DFT results

We ran WC on BiSnCaBaO6 [F-43m] (with the lattice vectors of BaSrSnBiO6) and found that its DOS within ~0.2 eV of E_F is 0.109 states/eV per atom.
When AgPt2Sc [P4/mmm] is calculated with WC+SOC, the DOS within ~0.2 eV of E_F is 0.174 states/eV per atom and the average Fermi velocity is 4.869 10⁵ m/s.
We ran hybrid DFT (HSE06) on MoWNbTa [F-43m] (uniaxial strain ∥ [001]: +0.75%) and found that its DOS within ~0.2 eV of E_F is 0.596 states/eV per atom, its average Fermi velocity is 7.810 10⁵ m/s, its total energy per atom referenced to zero strain is 0.514 meV atom⁻¹ and its uniaxial stress (tension positive) is 1.452 GPa.
When Ta3NbB4 [Pmm2] is calculated with r²SCAN+rVV10, the DOS within ~0.2 eV of E_F is 0.201 states/eV per atom.
When PtNiNb2 [P2/m] (+0.75% equibiaxial strain in (001)) is calculated with DFT (r2SCAN), the DOS within ~0.2 eV of E_F is 0.945 states/eV per atom, the total energy per atom referenced to zero strain is 1.825 meV atom⁻¹ and the average in-plane stress (σ_xx + σ_yy)/2 (tensile > 0) is 2.747 GPa.
We ran MS-B86bl on SnTa4C2As [P-6m2] and found that its DOS within ~0.2 eV of E_F is 0.405 states/eV per atom.
When ZnPd3Dy2Si4 [P-4m2] is calculated with DFT (r2SCAN), the DOS within ~0.2 eV of E_F is 0.773 states/eV per atom, the near-E_F spin polarization is -60.94 % and the maximum local spin moment is 4.743 Bohr magnetons.
When TlNbHf2 [Cmcm] is calculated with DFT (LDA), the DOS within ~0.2 eV of E_F is 0.934 states/eV per atom.